tetragonal Fe4NbTi3 (P4/mmm) by r²SCAN => unscreened plasma energy of the conduction electrons 5.08 eV, lowest principal unscreened plasma frequency 4.82 eV, lowest plasmon frequency 15.59 eV, total solar absorptance of an opaque surface 42 %, visible light transmission (VLT) through a 10 nm film 23 %, energy width ΔE of the hyperbolic window 0.00 eV
Y4PS3 (I4/mmm) by r²SCAN => unscreened plasma energy of the conduction electrons 5.48 eV, lowest principal unscreened plasma frequency 4.33 eV, lowest plasmon frequency 2.37 eV, extent of the optically clear region above the plasmon energy 0.27 eV, plasmonic quality factor −ε1/ε2 at 633 nm 3.0, total solar absorptance of an opaque surface 32 %
Ca3Ga2Al9 (Immm) by r²SCAN => unscreened plasma energy of the conduction electrons 4.80 eV, lowest principal unscreened plasma frequency 3.88 eV, lowest plasmon frequency 13.57 eV, plasmonic quality factor −ε1/ε2 at 633 nm 0.16, total solar absorptance of an opaque surface 31 %, visible light transmission (VLT) through a 10 nm film 13 %
orthorhombic InLa3Te2 (Immm) by r2SCAN+rVV10 => unscreened plasma energy of the conduction electrons 2.12 eV, lowest principal unscreened plasma frequency 1.78 eV, lowest plasmon frequency 10.69 eV, total solar absorptance of an opaque surface 58 %, visible light transmission (VLT) through a 10 nm film 50 %, energy width ΔE of the hyperbolic window 0.00 eV